NiCo2O4 in Imma / phonons alone in PBEsol, with the spins held in order, at 300 K / phonon-limited resistivity at 300 K: 92.49 μΩ cm / phonon-limited mean free path of electrons at 300 K: 3.7 nm
NbGe2 in P6222, spin-orbit: if heavy / phonons alone in r²SCAN, at 300 K / phonon-limited resistivity at 300 K: 57.15 μΩ cm / mean free path of electrons at 300 K: 4.0 nm; vs experiment: resistivity = 67 μΩ cm (hexagonal)
Pt3 Te1 Zn2 in I4/mmm, spin-orbit: if heavy / the Boltzmann equation for a metal (on r²SCAN's electron-phonon coupling, with PBEsol's spin-orbit correction) / phonon-limited resistivity at 300 K: 74.77 μΩ cm / phonon-limited resistivity at 300 K along the best direction in r2SCAN, with any correction for spin-orbit coupling: 66.60 μΩ cm / ratio of the highest to the lowest resistivity by direction in r2SCAN, with any correction for spin-orbit coupling: 1.49 / mean free path of electrons at 300 K in r2SCAN, with any correction for spin-orbit coupling: 3.7 nm / Drude lifetime of the electrons at 300 K in r2SCAN, with any correction for spin-orbit coupling: 7.0 fs / resistivity at 300 K of a square wire 8 nm wide in r2SCAN, with any correction for spin-orbit coupling: 83.6 μΩ cm
Li1 N9 Sc5 Zr3 in Imm2, spin-orbit: if heavy / phonons alone in r²SCAN, at 300 K / phonon-limited resistivity at 300 K: 20.07 μΩ cm / mean free path of electrons at 300 K in r2SCAN, with any correction for spin-orbit coupling: 16.7 nm
Cu1 Ga1 Li1 Mg1 in F-43m, spin-orbit: if heavy / phonons alone in r²SCAN, at 300 K / phonon-limited resistivity at 300 K: 5.82 μΩ cm / mean free path of electrons at 300 K in r2SCAN, with any correction for spin-orbit coupling: 18.8 nm
Mo3Re2C4 in R3m, spin-orbit: if heavy / the Boltzmann equation for a metal (on r²SCAN's electron-phonon coupling, with PBEsol's spin-orbit correction) / phonon-limited resistivity at 300 K: 26.75 μΩ cm / phonon-limited resistivity at 300 K along the best direction in r2SCAN, with any correction for spin-orbit coupling: 25.60 μΩ cm / ratio of the highest to the lowest resistivity by direction in r2SCAN, with any correction for spin-orbit coupling: 1.15 / mean free path of electrons at 300 K in r2SCAN, with any correction for spin-orbit coupling: 5.9 nm / Drude lifetime of the electrons at 300 K in r2SCAN, with any correction for spin-orbit coupling: 10.4 fs / resistivity at 300 K of a square wire 8 nm wide in r2SCAN, with any correction for spin-orbit coupling: 37.4 μΩ cm
Lu5 O1 Sn3 in P6_3/mcm, spin-orbit: if heavy / the Boltzmann equation for a metal (on r²SCAN's electron-phonon coupling, with PBEsol's spin-orbit correction) / phonon-limited resistivity at 300 K: 95.34 μΩ cm / phonon-limited resistivity at 300 K along the best direction in r2SCAN, with any correction for spin-orbit coupling: 68.02 μΩ cm / ratio of the highest to the lowest resistivity by direction in r2SCAN, with any correction for spin-orbit coupling: 1.75 / mean free path of electrons at 300 K: 5.1 nm / Drude lifetime of the electrons at 300 K in r2SCAN, with any correction for spin-orbit coupling: 14.6 fs / resistivity at 300 K of a square wire 8 nm wide in r2SCAN, with any correction for spin-orbit coupling: 90.8 μΩ cm
B4 Sc1 Ti1 in Pmmm, spin-orbit: if heavy / phonons alone in r²SCAN, at 300 K / phonon-limited resistivity at 300 K: 8.74 μΩ cm / mean free path of electrons at 300 K in r2SCAN, with any correction for spin-orbit coupling: 16.5 nm
N4 Y3 Zn2 in R-3m, spin-orbit: if heavy / phonons alone in r²SCAN, at 300 K / phonon-limited resistivity at 300 K: 21.05 μΩ cm / mean free path of electrons at 300 K in r2SCAN, with any correction for spin-orbit coupling: 14.0 nm
Ca1 O4 Ti2 in Cmcm, spin-orbit: if heavy / phonons alone in r²SCAN, at 300 K / phonon-limited resistivity at 300 K: 147.77 μΩ cm / mean free path of electrons at 300 K: 2.0 nm
N2 Ti1 Zr1 in R-3m, spin-orbit: if heavy / phonons alone in r²SCAN, at 300 K / phonon-limited resistivity at 300 K: 19.78 μΩ cm / mean free path of electrons at 300 K in r2SCAN, with any correction for spin-orbit coupling: 3.7 nm
Fe1 Pd3 in Pmmn / phonons alone in PBEsol, with the spins held in order, at 300 K / phonon-limited resistivity at 300 K: 5.45 μΩ cm / phonon-limited mean free path of electrons at 300 K: 43.2 nm
Fe16 Mn4 Y1 Zr3 in P-43m / phonons alone in PBEsol, with the spins held in order, at 300 K (remark: relaxed again to a volume 8% smaller than its try's) / phonon-limited resistivity at 300 K: 29.55 μΩ cm / phonon-limited mean free path of electrons at 300 K: 5.6 nm
Ru3 Sc1 Ti2 in P4/mmm, spin-orbit: if heavy / phonons alone in r²SCAN, at 300 K / phonon-limited resistivity at 300 K: 4.85 μΩ cm / mean free path of electrons at 300 K in r2SCAN, with any correction for spin-orbit coupling: 30.0 nm
N2 S1 Sc3 in P6_3/mmc, spin-orbit: if heavy / phonons alone in r²SCAN, at 300 K / phonon-limited resistivity at 300 K: 17.53 μΩ cm / mean free path of electrons at 300 K in r2SCAN, with any correction for spin-orbit coupling: 12.8 nm
Bi1 Te2 Th3 in P4/mmm, spin-orbit: if heavy / the Boltzmann equation for a metal (on r²SCAN's electron-phonon coupling, with PBEsol's spin-orbit correction) / phonon-limited resistivity at 300 K: 27.57 μΩ cm / phonon-limited resistivity at 300 K along the best direction in r2SCAN, with any correction for spin-orbit coupling: 25.18 μΩ cm / ratio of the highest to the lowest resistivity by direction in r2SCAN, with any correction for spin-orbit coupling: 1.35 / mean free path of electrons at 300 K in r2SCAN, with any correction for spin-orbit coupling: 9.2 nm / Drude lifetime of the electrons at 300 K in r2SCAN, with any correction for spin-orbit coupling: 14.2 fs / resistivity at 300 K of a square wire 8 nm wide in r2SCAN, with any correction for spin-orbit coupling: 39.0 μΩ cm
tau-MnAl in P4/mmm / phonons alone in PBEsol, with the spins held in order, at 300 K (remark: relaxed again to a c axis 9% shorter than its try's) / phonon-limited resistivity at 300 K: 14.18 μΩ cm / phonon-limited mean free path of electrons at 300 K: 10.9 nm